| compound | system | functional | remark | adsorption energy difference from the bare surface (positive if weaker) [eV] |
|---|---|---|---|---|
| CH3CH2O adsorbate on the Ir(111) slab with a pre-existing adlayer of 1.9 Cp rings/nm² | 1.61 nm² surface supercell | r²SCAN+rVV10//rev-vdW-DF2 | the same calculation in rev-vdW-DF2 missed its lab check on clean surfaces; the layer has a lower arrangement that the search missed; the clean surface's cell may differ in width | 0.11 |
| AlH3(N(CH3)3) adsorbed on Al-terminated Al3Ta(110) precovered with 5.7 I per nm² | 1.4 nm² surface supercell | r²SCAN+rVV10//rev-vdW-DF2 | the same calculation in rev-vdW-DF2 missed its lab check on clean surfaces; the layer rearranges into a higher form than its reference, and a lower one may exist; an adsorbed state may be short-lived; it binds differently on the clean surface | 0.06 |
| Si2Cl6 adsorbed on Si-terminated Mo3Si(110) precovered with 7.4 Cl per nm² | 1.35 nm² surface supercell | optB88-vdW//rev-vdW-DF2 | the same calculation in rev-vdW-DF2 missed its lab check on clean surfaces; it binds differently on the clean surface | 0.09 |
| HCO adsorbate on the Rh(211) slab with a pre-existing adlayer of 1.7 Cp rings/nm² | 1.78 nm² surface supercell | optB88-vdW//rev-vdW-DF2 | the same calculation in rev-vdW-DF2 missed its lab check on clean surfaces; the search may have missed a lower arrangement of the layer; the clean surface's cell may differ in width | -0.13 |